When Ag<sub>2</sub>MgMn<sub>2</sub>O<sub>6</sub> [R-3, #148] is calculated with r²SCAN+U, the atomic volume is 12 Å3/atom.
When SrLaPt<sub>8</sub>B<sub>2</sub> [P6/mmm, #191] is calculated with DFT-r2SCAN, the atomic volume is 17 Å3/atom.